According to DFT (PBEsol), MgIn₂Se₂Te₂ in C2, No. 5 (-1.2% biaxial strain in the (001) plane) has a mean electron effective mass of 0.13 electron masses.